First-principles data

At the linear response in r2SCAN level, ZnZr3O (Cmcm) shows an electron-phonon coupling strength of 0.50.

At the linear response in r2SCAN level, Y4GaS3 (I4/mmm) shows an electron-phonon coupling strength of 0.21.

According to linear response in r2SCAN, SmAgIn2 (I4/mmm) has an electron-phonon coupling strength of 0.354.

At the linear response in r2SCAN level, Na2Sr3Pd (Cmmm) shows an electron-phonon coupling strength of 0.16.